| Compound | Symmetry | System | Method | Remark | Result |
|---|---|---|---|---|---|
| 4H-carborundum | P6_3mc | complex of the silicon vacancy and silicon-site germanium (V_Si–Ge_Si), both defect sites at hexagonal (h) Si positions, net magnetization 2 μB in charge state 0 and 3 μB in charge state -1, with charge state 0 in a metastable structure | DFT (r2SCAN) | the same atoms are lower as another defect; may be a broken-symmetry spin state; the pair isn't bound at some charges; this method missed its lab check | acceptor level (-/0) above Ev 0.87 eV; acceptor level (-/0) below Ec 1.74 eV |
| clean In0.5Ga0.5As(110) surface | - | F atom (bonded to Ga and In of the surface) of reacted ClF3 (split into Cl (on As and In), F (on Ga), F (on In) and F (on Ga and In)), surface coverage 0.69 nm⁻² | HSE06 ΔSCF on r²SCAN+rVV10 geometries | not checked against measurements; the alloy is an ordered stand-in; other products may be lower | F 1s core-electron binding-energy shift relative to molecular ClF3 in the gas phase, F bound to Cl, mean over 3 atoms -4.29 eV |